{"compound": "Ag(001) on Na2O(110) (antifluorite structure)", "method": "r2SCAN+rVV10", "interfacial distance [Å]": 2.40}
{"compound": "Cu(111) bonded to NaF(110)", "method": "r2SCAN+rVV10", "interfacial distance [Å]": 2.44}